Simulation summary

| Crystal | Symmetry | experimental value | Method | Remark | Result |
|---|---|---|---|---|---|
| SnLi2STe2 | P3m1 | - | r²SCAN | - | volumetric mass density 4.824 g/cm^3; average nearest-neighbor distance 2.816 Å; unit-cell parameter a 3.971 Å; c-axis lattice parameter 10.58 Å; average Li-site bond length (6 nearest neighbors) 2.926 Å |
| ZrSeS | Cm | - | r2SCAN+D3(BJ) | - | volumetric mass density 4.554 g/cm^3; average nearest-neighbor distance 2.603 Å; unit-cell parameter a 25.20 Å; cell parameter along the b axis 3.732 Å; c-axis lattice parameter 6.451 Å; ∠(a, c) of the conventional cell 103.5 ° |
| RuScMg | P-62m | - | r²SCAN | - | volumetric mass density 5.302 g/cm^3; average nearest-neighbor distance 2.715 Å; unit-cell parameter a 7.403 Å; c-axis lattice parameter 3.372 Å; average Ru-site bond length (9 nearest neighbors) 2.772 Å |
| Ga5N2AsSb2 | Cm | - | r²SCAN | - | volumetric mass density 5.956 g/cm^3; average nearest-neighbor distance 2.151 Å; unit-cell parameter a 12.69 Å; cell parameter along the b axis 3.771 Å; c-axis lattice parameter 9.359 Å; ∠(a, c) of the conventional cell 120.1 ° |
| WP | P-6m2 | WP (MnP type, Pnma): density 12.06 g/cm³ (direct density measurement) | r²SCAN | - | volumetric mass density 12.34 g/cm^3; average nearest-neighbor distance 2.456 Å; unit-cell parameter a 3.234 Å; c-axis lattice parameter 3.192 Å; minimum pair distance r_min around W sites 2.456 Å |
| Sc3LuN4 | P4/mmm | - | GGA-PBEsol | - | volumetric mass density 6.504 g/cm^3; average nearest-neighbor distance 2.225 Å; unit-cell parameter a 3.212 Å; c-axis lattice parameter 9.056 Å; average Lu-site bond length (6 nearest neighbors) 2.287 Å |
| Lu2Si2O7 | Fd-3m | Lu2Si2O7 (thortveitite type, monoclinic, C2/m): density 6.23 g/cm³ | r²SCAN | doubtful: two programs disagree under PBEsol | volumetric mass density 7.999 g/cm^3 |
| PbSc2 | P6_3/mmc | - | r²SCAN | - | volumetric mass density 7.036 g/cm^3; average nearest-neighbor distance 3.001 Å; unit-cell parameter a 5.104 Å; c-axis lattice parameter 6.216 Å; average Pb-site bond length (11 nearest neighbors) 3.186 Å |
| AlZnLu | Imma | - | r²SCAN | - | volumetric mass density 8.047 g/cm^3; average nearest-neighbor distance 2.834 Å; unit-cell parameter a 5.335 Å; cell parameter along the b axis 5.445 Å; c-axis lattice parameter 7.596 Å; average Lu-site bond length (16 nearest neighbors) 3.192 Å |
| Al5InN6 | P31m | - | r²SCAN | - | volumetric mass density 4.145 g/cm^3; average nearest-neighbor distance 1.905 Å; unit-cell parameter a 5.500 Å; c-axis lattice parameter 5.103 Å; average nearest-neighbor distance around Al (CN = 4) 1.899 Å |
| K2TeCl4 | I4/mmm | - | r²SCAN | - | volumetric mass density 2.639 g/cm^3; average nearest-neighbor distance 2.805 Å; unit-cell parameter a 7.335 Å; c-axis lattice parameter 8.133 Å; mean radius of the first coordination shell around the chlorine site 2.609 Å |
| Pb3GeSe8 | P2/m | - | rVV10 | - | volumetric mass density 6.799 g/cm^3; average nearest-neighbor distance 2.874 Å; unit-cell parameter a 7.474 Å; cell parameter along the b axis 4.109 Å; c-axis lattice parameter 10.63 Å; ∠(a, c) of the conventional cell 97.39 ° |
| MoNi4 | R-3m | - | r²SCAN | - | volumetric mass density 9.358 g/cm^3; average nearest-neighbor distance 2.482 Å; unit-cell parameter a 2.566 Å; c-axis lattice parameter 30.89 Å; average Ni-site bond length (12 nearest neighbors) 2.538 Å |
| TiIrCu | I4mm | - | r²SCAN | - | volumetric mass density 12.09 g/cm^3; average nearest-neighbor distance 2.613 Å; unit-cell parameter a 3.174 Å; c-axis lattice parameter 8.282 Å; average Ir-site bond length (10 nearest neighbors) 2.659 Å |
| Cr3Rb3Se2S4 | P1 | - | HSE | - | volumetric mass density 4.257 g/cm^3; average nearest-neighbor distance 2.667 Å; unit-cell parameter a 6.452 Å; cell parameter along the b axis 6.455 Å; c-axis lattice parameter 7.855 Å; average nearest-neighbor distance around Se (CN = 3) 2.570 Å |
| PdTeSe | Pmn2_1 | - | r²SCAN | - | volumetric mass density 7.427 g/cm^3; average nearest-neighbor distance 2.633 Å; unit-cell parameter a 4.037 Å; cell parameter along the b axis 5.270 Å; c-axis lattice parameter 6.579 Å; minimum pair distance r_min around Pd sites 2.656 Å |
| Fe2P-type NiCoP | - | - | GGA-PBEsol | - | volumetric mass density 7.888 g/cm^3; average nearest-neighbor distance 2.198 Å; unit-cell parameter a 5.754 Å; c-axis lattice parameter 3.273 Å; average Co-site bond length (11 nearest neighbors) 2.489 Å |
| LaCoNiB2 | I-4m2 | - | r²SCAN | - | volumetric mass density 7.000 g/cm^3; average nearest-neighbor distance 2.200 Å; unit-cell parameter a 3.516 Å; c-axis lattice parameter 10.68 Å; average La-site bond length (16 nearest neighbors) 3.112 Å |
| Sn2YAg | P4/mmm | - | r²SCAN | - | volumetric mass density 7.676 g/cm^3; average nearest-neighbor distance 3.185 Å; unit-cell parameter a 4.638 Å; c-axis lattice parameter 4.367 Å; average Ag-site bond length (12 nearest neighbors) 3.217 Å |
| CoRh3O8 | R-3m | - | r2SCAN+D3(BJ) | - | volumetric mass density 6.209 g/cm^3; average nearest-neighbor distance 1.918 Å; unit-cell parameter a 5.960 Å; c-axis lattice parameter 12.93 Å; average nearest-neighbor distance around Co (CN = 6) 1.880 Å; average nearest-neighbor distance around Rh (CN = 6) 1.980 Å |
| Sc2Si | Cmcm | - | r²SCAN | - | volumetric mass density 3.180 g/cm^3; average nearest-neighbor distance 2.752 Å; unit-cell parameter a 4.011 Å; cell parameter along the b axis 10.35 Å; c-axis lattice parameter 5.936 Å; mean radius of the first coordination shell around the scandium site 3.026 Å |
| Bi4Se3 | R-3m | a = 4.27, c = 40 Å (hexagonal axes, R-3m, single crystal, X-ray diffraction) | GGA-PBEsol | - | volumetric mass density 8.592 g/cm^3; average nearest-neighbor distance 2.953 Å; unit-cell parameter a 4.264 Å; c-axis lattice parameter 39.51 Å; mean radius of the first coordination shell around the selenium site 2.978 Å |
| WMo2Cr3B6 | C2 | - | r²SCAN | - | volumetric mass density 8.848 g/cm^3; average nearest-neighbor distance 2.022 Å; unit-cell parameter a 6.726 Å; cell parameter along the b axis 8.170 Å; c-axis lattice parameter 4.275 Å; ∠(a, c) of the conventional cell 107.6 ° |
| GaB3P3Sb | Cm | - | r²SCAN | - | volumetric mass density 4.330 g/cm^3; average nearest-neighbor distance 2.040 Å; unit-cell parameter a 13.07 Å; cell parameter along the b axis 3.451 Å; c-axis lattice parameter 6.067 Å; ∠(a, c) of the conventional cell 117.4 ° |
| LuKO2 | P6_3/mmc | - | r²SCAN | - | volumetric mass density 6.677 g/cm^3; average nearest-neighbor distance 2.386 Å; unit-cell parameter a 3.377 Å; c-axis lattice parameter 12.39 Å; average K-site bond length (6 nearest neighbors) 2.760 Å |
| IrVGe | F-43m | - | r²SCAN | - | volumetric mass density 10.74 g/cm^3; average nearest-neighbor distance 2.512 Å; unit-cell parameter a 5.801 Å; average Ir-site bond length (8 nearest neighbors) 2.512 Å |
| GdSH | P6_3/mmc | - | GGA-PBEsol | - | volumetric mass density 7.036 g/cm^3; average nearest-neighbor distance 2.398 Å; unit-cell parameter a 3.771 Å; c-axis lattice parameter 7.296 Å; average Gd-site bond length (3 nearest neighbors) 2.177 Å |
| Bi4LuYLi6 | C2/m | - | r²SCAN | - | volumetric mass density 7.058 g/cm^3; average nearest-neighbor distance 2.858 Å; unit-cell parameter a 16.59 Å; cell parameter along the b axis 4.620 Å; c-axis lattice parameter 7.993 Å; ∠(a, c) of the conventional cell 118.8 ° |
| BaSr2La3N3O3 | Cm | - | r²SCAN | - | volumetric mass density 6.044 g/cm^3; average nearest-neighbor distance 2.528 Å; unit-cell parameter a 6.499 Å; cell parameter along the b axis 11.30 Å; c-axis lattice parameter 6.490 Å; ∠(a, c) of the conventional cell 109.2 ° |
| Zr2ZnGa | P4/mmm | - | r²SCAN | - | volumetric mass density 7.144 g/cm^3; average nearest-neighbor distance 2.928 Å; unit-cell parameter a 3.053 Å; c-axis lattice parameter 7.918 Å; average Ga-site bond length (12 nearest neighbors) 2.972 Å |
| In4NSb2As | Cm | - | r²SCAN | - | volumetric mass density 5.955 g/cm^3; average nearest-neighbor distance 2.454 Å; unit-cell parameter a 14.10 Å; cell parameter along the b axis 4.256 Å; c-axis lattice parameter 7.484 Å; ∠(a, c) of the conventional cell 100.6 ° |
| NbScS4 | P2/c | - | r²SCAN | - | volumetric mass density 3.459 g/cm^3; average nearest-neighbor distance 2.438 Å; unit-cell parameter a 5.718 Å; cell parameter along the b axis 7.155 Å; c-axis lattice parameter 6.246 Å; ∠(a, c) of the conventional cell 91.33 ° |